Computed values

formula & symmetry & functional & G_Hill [GPa] & VRH Young's modulus [GPa] & second-order elastic constant C11 [GPa] & second-order elastic constant C12 [GPa] & second-order elastic constant C13 [GPa] & second-order elastic constant C33 [GPa] \\
\hline
Ga7P4Sb3 & R3m & PBEsol & 39.67 & 99.10 & 123.6 & 38.42 & 32.31 & 139.2 \\